Calculated properties

Compound, Theory, Remark, Result
amorphous As48In17Se35, r2SCAN+rVV10, a learned potential made the glass, harmonic vibrational heat capacity per unit mass at 100 K 0.212 J/g·K; harmonic vibrational heat capacity per unit mass at 150 K 0.252 J/g·K; harmonic vibrational heat capacity per unit mass at 200 K 0.271 J/g·K; harmonic vibrational heat capacity per unit mass at 250 K 0.281 J/g·K; harmonic vibrational heat capacity per unit mass at 300 K 0.286 J/g·K; harmonic vibrational heat capacity per unit mass at 400 K 0.292 J/g·K
amorphous Ge10Si37Te53 (at.%), r2SCAN+rVV10, a learned potential made the glass, harmonic vibrational heat capacity per unit mass at 100 K 0.183 J/g·K; harmonic vibrational heat capacity per unit mass at 150 K 0.221 J/g·K; harmonic vibrational heat capacity per unit mass at 200 K 0.244 J/g·K; harmonic vibrational heat capacity per unit mass at 250 K 0.258 J/g·K; harmonic vibrational heat capacity per unit mass at 300 K 0.267 J/g·K; harmonic vibrational heat capacity per unit mass at 400 K 0.277 J/g·K
amorphous Al52Hf24Zr16Ti8 oxide, r2SCAN+rVV10, a learned potential made the glass, harmonic vibrational heat capacity per unit mass at 100 K 0.161 J/g·K; harmonic vibrational heat capacity per unit mass at 150 K 0.261 J/g·K; harmonic vibrational heat capacity per unit mass at 200 K 0.345 J/g·K; harmonic vibrational heat capacity per unit mass at 250 K 0.411 J/g·K; harmonic vibrational heat capacity per unit mass at 300 K 0.462 J/g·K; harmonic vibrational heat capacity per unit mass at 400 K 0.530 J/g·K
amorphous Ge19Te26Se55 (at.%), r2SCAN+rVV10, a learned potential made the glass, harmonic vibrational heat capacity per unit mass at 100 K 0.200 J/g·K; harmonic vibrational heat capacity per unit mass at 150 K 0.233 J/g·K; harmonic vibrational heat capacity per unit mass at 200 K 0.249 J/g·K; harmonic vibrational heat capacity per unit mass at 250 K 0.258 J/g·K; harmonic vibrational heat capacity per unit mass at 300 K 0.263 J/g·K; harmonic vibrational heat capacity per unit mass at 400 K 0.268 J/g·K
amorphous Co56Si16Zr15B13, DFT (r2SCAN), a learned potential made the glass, harmonic vibrational heat capacity per unit mass at 500 K 0.449 J/g·K; harmonic vibrational heat capacity per unit mass at 600 K 0.456 J/g·K
amorphous O66.67Hf33.33, r2SCAN+rVV10, a learned potential made the glass, harmonic vibrational heat capacity per unit mass at 500 K 0.317 J/g·K; harmonic vibrational heat capacity per unit mass at 600 K 0.328 J/g·K
"amorphous In2O3–ZnO–GeO2 (60 mol% In2O3, 20.8 mol% ZnO, 19.2 mol% GeO2)", r2SCAN+rVV10, a learned potential made the glass, harmonic vibrational heat capacity per unit mass at 500 K 0.444 J/g·K; harmonic vibrational heat capacity per unit mass at 600 K 0.456 J/g·K
"amorphous SiO2–Na2O (79.5 mol% SiO2, 20.5 mol% Na2O)", r2SCAN+rVV10, a learned potential made the glass, harmonic vibrational heat capacity per unit mass at 100 K 0.337 J/g·K; harmonic vibrational heat capacity per unit mass at 150 K 0.496 J/g·K; harmonic vibrational heat capacity per unit mass at 200 K 0.620 J/g·K; harmonic vibrational heat capacity per unit mass at 250 K 0.720 J/g·K; harmonic vibrational heat capacity per unit mass at 300 K 0.802 J/g·K; harmonic vibrational heat capacity per unit mass at 400 K 0.925 J/g·K
amorphous Mg54Ti21Fe18Ni7 (at.%), DFT (r2SCAN), a learned potential made the glass; the alloy has partly unmixed, harmonic vibrational heat capacity per unit mass at 100 K 0.383 J/g·K; harmonic vibrational heat capacity per unit mass at 150 K 0.506 J/g·K; harmonic vibrational heat capacity per unit mass at 200 K 0.568 J/g·K; harmonic vibrational heat capacity per unit mass at 250 K 0.600 J/g·K; harmonic vibrational heat capacity per unit mass at 300 K 0.620 J/g·K; harmonic vibrational heat capacity per unit mass at 400 K 0.640 J/g·K
"amorphous Ta2O5–BaO (56.2 mol% Ta2O5, 43.8 mol% BaO)", r2SCAN+rVV10, a learned potential made the glass, harmonic vibrational heat capacity per unit mass at 100 K 0.140 J/g·K; harmonic vibrational heat capacity per unit mass at 150 K 0.194 J/g·K; harmonic vibrational heat capacity per unit mass at 200 K 0.235 J/g·K; harmonic vibrational heat capacity per unit mass at 250 K 0.266 J/g·K; harmonic vibrational heat capacity per unit mass at 300 K 0.289 J/g·K; harmonic vibrational heat capacity per unit mass at 400 K 0.320 J/g·K
amorphous Fe63Cr27B10 (at.%), DFT (r2SCAN), a learned potential made the glass, harmonic vibrational heat capacity per unit mass at 100 K 0.250 J/g·K; harmonic vibrational heat capacity per unit mass at 150 K 0.344 J/g·K; harmonic vibrational heat capacity per unit mass at 200 K 0.395 J/g·K; harmonic vibrational heat capacity per unit mass at 250 K 0.425 J/g·K; harmonic vibrational heat capacity per unit mass at 300 K 0.444 J/g·K; harmonic vibrational heat capacity per unit mass at 400 K 0.465 J/g·K
amorphous Ge24Sb40Se36 (at.%), r2SCAN+rVV10, a learned potential made the glass, harmonic vibrational heat capacity per unit mass at 500 K 0.260 J/g·K; harmonic vibrational heat capacity per unit mass at 600 K 0.261 J/g·K
amorphous Ge15Sb12Se47Te26, r2SCAN+rVV10, a learned potential made the glass, harmonic vibrational heat capacity per unit mass at 500 K 0.256 J/g·K; harmonic vibrational heat capacity per unit mass at 600 K 0.257 J/g·K
amorphous Ge12Si15Te38Se35 (at.%), r2SCAN+rVV10, a learned potential made the glass, harmonic vibrational heat capacity per unit mass at 100 K 0.191 J/g·K; harmonic vibrational heat capacity per unit mass at 150 K 0.224 J/g·K; harmonic vibrational heat capacity per unit mass at 200 K 0.243 J/g·K; harmonic vibrational heat capacity per unit mass at 250 K 0.254 J/g·K; harmonic vibrational heat capacity per unit mass at 300 K 0.261 J/g·K; harmonic vibrational heat capacity per unit mass at 400 K 0.269 J/g·K
amorphous C78Si22 at 2.014 g/cm³, r2SCAN+rVV10, a learned potential made the glass, harmonic vibrational heat capacity per unit mass at 100 K 0.202 J/g·K; harmonic vibrational heat capacity per unit mass at 150 K 0.370 J/g·K; harmonic vibrational heat capacity per unit mass at 200 K 0.530 J/g·K; harmonic vibrational heat capacity per unit mass at 250 K 0.671 J/g·K; harmonic vibrational heat capacity per unit mass at 300 K 0.795 J/g·K; harmonic vibrational heat capacity per unit mass at 400 K 0.991 J/g·K
"amorphous SnO2–Al2O3–In2O3–ZnO (52.6 mol% SnO2, 16.7 mol% Al2O3, 11.5 mol% In2O3, 19.2 mol% ZnO)", r2SCAN+rVV10, a learned potential made the glass, harmonic vibrational heat capacity per unit mass at 500 K 0.516 J/g·K; harmonic vibrational heat capacity per unit mass at 600 K 0.535 J/g·K